substitutional defect Ga_Mo in an unsupported 2H-MoS$_{2}$ sheet one monolayer thick / HSE06 (remark: a lower bound, as the guest's own compounds aren't counted; not checked against measurements) / E^f[D^0] at the Mo-rich limit, with solid Ga as the Ga reservoir 5.06 eV / E^f[D^0] at the S-rich limit, with solid Ga as the Ga reservoir 2.14 eV
substitutional defect B_Te in an unsupported 2H-MoTe$_{2}$ sheet one monolayer thick / r2SCAN+rVV10 (remark: a lower bound, as the guest's own compounds aren't counted; not checked against measurements) / formation energy E$_{f}$ of the neutral defect in the Mo-rich limit, relative to alpha-B 2.15 eV / formation energy E$_{f}$ of the neutral defect in the Te-rich limit, relative to alpha-B 2.48 eV
substitutional defect I_Se in an unsupported 2H-WSe$_{2}$ sheet one monolayer thick / HSE06 (remark: a lower bound, as the guest's own compounds aren't counted; not checked against measurements) / E^f[D^0] at the W-rich limit, with solid I as the I reservoir 1.57 eV / E^f[D^0] at the Se-rich limit, with solid I as the I reservoir 2.54 eV
substitutional defect Ge_Ga in an unsupported GaSe sheet one monolayer thick / r2SCAN+rVV10 (remark: not checked against measurements) / formation energy when neutral (from diamond-structure Ge and solid Ga) 1.99 eV
free-standing 1T-ZrSe$_{2}$ monolayer with Re at the Zr site / rev-vdW-DF2 (remark: not checked against measurements) / formation energy when neutral (from hcp Re and hcp Zr) 4.62 eV
isolated molybdenum adatom on an unsupported 2H-WS$_{2}$ monolayer / HSE06 (remark: the same atoms are lower as another defect; not checked against measurements) / uncharged-defect formation energy (μ_Mo from bulk bcc Mo) 4.91 eV
vanadium on B's site in free-standing monolayer h-BN / HSE06 (remark: depends on the cell's size; a hybrid suits the metal reservoir poorly; not checked against measurements) / energy of formation of the charge-neutral defect, using elemental bcc V and α-phase B as references 3.87 eV
one W adatom on the Se-terminated face of free-standing Janus WSSe monolayer (2H phase) / rev-vdW-DF2 (remark: the same atoms are lower as another defect; not checked against measurements) / uncharged-defect formation energy (μ_W from bulk bcc W) 7.50 eV